DFT results

1. tetragonal Ga2Se2Te (I4_1md): GGA-PBEsol calculated minimum direct band gap 1.712 eV
2. NbS2Cl2 (C2/m): HSE06+D3(BJ) calculated minimum direct band gap 2.436 eV
3. hexagonal CsCdP (P6_3/mmc): HSE calculated minimum direct band gap 0.983 eV
4. GeSi3 (P-6m2), on the lattice of SnSi3: HSE calculated minimum direct band gap 1.014 eV